{"compound": "Rb4ThPu3Se8", "space_group": "R-3m", "method": "r²SCAN+rVV10", "sizes of spin moments (with spin-orbit coupling, Pu) [μB]": 4.86, "net spin moment (with spin-orbit coupling) [μB per formula unit]": 15.55}